First-principles data

[PBEsol] Y-doped wurtzite AlN with Y on 8.33% of cation sites, (0001) epitaxial film, +1% biaxial strain, alloy modeled by one Al₄₄Y₄N₄₈ SQS (remark: not checked against measurements): longitudinal sound speed along c at open circuit = 9.61 km/s
[r2SCAN] amorphous In₂O₃, In atom (bonded to 5 O and 1 H; to 6 O without the defect; 2.07 Å from the defect) at an O vacancy holding two H (charge 0; as two H on metals; the missing O was bonded to 4 In; nearest metals In at 2.0 Å, In at 2.2 Å, In at 2.3 Å, In at 2.6 Å and In at 3.7 Å) (remark: not checked against measurements; a learned potential made the glass; with the core hole its sign may differ): initial-state In 1s binding-energy shift (relative to its element's mean in the defect-free film) = 0.12 eV, initial-state In 1s binding-energy shift (relative to the same atom without the defect) = 0.49 eV
[optB88-vdW//r2SCAN+rVV10] bare Ru(0001), reaction TiCl4 → TiCl3* + Cl* at a full inhibitor layer of acetylacetone (enol) (bound by Hacac → C5H7O2* + ½ H2; 2.5 per nm²), less one molecule per cell,, 1.57 nm² cell (remark: not checked against measurements; from a constrained structure, not a true saddle; other bonds change too): transition-state energy (relative to the separated reactants) = -1.85 eV, shift of the transition-state energy by the inhibitor (inhibited less uninhibited surface, each at its best site) = 0.82 eV
[PBEsol + transition-state theory with r2SCAN vibrations] Si adatom on the Si-terminated (101) surface of ThSi₂-type LaSi₂, ideal, unreconstructed surface (remark: the same calculation in r2SCAN missed its lab check on pure metals' adatoms; its lowest form is Si vacancy plus 2 × Si adatom; a lower path may exist; another, rearranged cut of this plane is lower; this ideal face wouldn't be stable in equilibrium): log10 of the defect's own diffusion coefficient in cm²/s at 300 °C (across [010]) = -16.4
[r2SCAN on PBEsol geometries] orthorhombic ZrSi (Cmcm, #63), random substitution of zirconium by silicon, 12% of Zr sites, equivalent to 6.2 per 100 total lattice sites (remark: many defects may have changed form on relaxing; not fully relaxed): density of states at the Fermi level = 0.35 states/(eV atom)
[ωB97M-V//ωB97X-D3(BJ)] gaseous CoCl2(C2H4)⁺, quintet, cation of: dichloro(ethylene)cobalt (remark: the triplet is spin-contaminated, so the true gap may differ much; a ground state's spin is unsure): electronic energy of the triplet relative to the quintet = -0.06 eV
[rev-vdW-DF2] OH* on Rh(211), supercell area of 1.07 nm²: work function (0.9 per nm²) = 5.16 eV, mean Bader charge per adsorbate (0.9 per nm²) = -0.42 e, work function (3.7 per nm²) = 5.12 eV, mean Bader charge per adsorbate (3.7 per nm²) = -0.42 e, work function (5.6 per nm²) = 5.03 eV, mean Bader charge per adsorbate (5.6 per nm²) = -0.41 e
[rev-vdW-DF2//r2SCAN+rVV10] amorphous SiO₂ surface bearing 4.1 OH groups per nm², reaction O-H* + WF6 → O-WF5* + HF at a full inhibitor layer of bis(dimethylamino)dimethylsilane (bound by SiMe2(NMe2)2 + H* → SiC4H12N* + C2H7N; 2.1 per nm²), surface cell area 1.45 nm² (remark: not checked against measurements; one patch of a glass that a learned potential made; the slab has a lower form): transition-state energy (relative to the separated reactants) = 1.02 eV, activation barrier (from the adsorbed state) = 1.38 eV, shift of the transition-state energy by the inhibitor (inhibited less uninhibited surface, each at its best site) = 0.82 eV, reaction energy (from the separated reactants to the adsorbed products) = 0.38 eV, reaction energy (from the separated reactants to the separated products) = 0.42 eV
[CCSD(T)//ωB97X-D3(BJ)] the gas-phase dissociative ionization e⁻ + AsCl2Br → AsClBr + Cl⁺ + 2 e⁻ (remark: not checked against measurements): thermochemical threshold energy at 0 K = 15.99 eV
[PBEsol] zinc-blende-type AlN alloyed with Zn and Zr at cation fractions of 8.33% and 8.33%, respectively, unstressed, disorder represented by a single Al₄₀Zn₄Zr₄N₄₈ quasirandom cell (remark: not checked against measurements): energy relative to the wurtzite phase = 36.1 meV per formula unit
[HSE06] wurtzite AlN, Va(Al)-Va(N) pair, charge -1, spin 1/2, about Cs symmetry, nucleus: Al with 4 N at 1.87 to 1.93 Å, 5.05 Å from the atom with the most spin, mean of 2 alike: quadrupole coupling eQVzz/h of ²⁷Al = 5.24 MHz, field-gradient asymmetry η = 0.38, net spin on the atom (in its Voronoi cell) = 0.004 electrons, net s spin on the atom (in its PAW sphere) = 0.001 electrons, net p spin on the atom (in its PAW sphere) = 0.001 electrons, net d spin on the atom (in its PAW sphere) = 0.001 electrons
[PBEsol on r2SCAN+rVV10 geometries] free-standing ZrO₂ slab (parent phase: monoclinic P21/c, orientation: (1̄11), cation layers: 6), adsorbate-free, 2 Al substituted for Zr and 1 O removed per 44 Å² cell, Al one cation layer below the outermost (remark: the same calculation in r2SCAN+rVV10 missed its lab check; the doped film is only metastable with the dopants in the middle): segregation energy from the film's middle (negative if favorable) = -0.433 eV per Al